Computed values

compound	system	functional	remark	nuclear quadrupole coupling constant C_Q of ⁷¹Ga [MHz]
a-InGaZnO<sub>4</sub>	Ga atom (bonded to 5 O; 3.41 Å from the defect) at interstitial H (charge -1; as H on metal; nearest metals Zn at 1.6 Å, Zn at 1.8 Å, In at 2.7 Å, In at 2.7 Å and Zn at 3.2 Å)	LAK on r2SCAN geometries	such values missed their lab check; a learned potential made the glass; usually not the lowest form at this charge; includes a lasting rearrangement of the glass; the sign means little, as η is near 1	8.3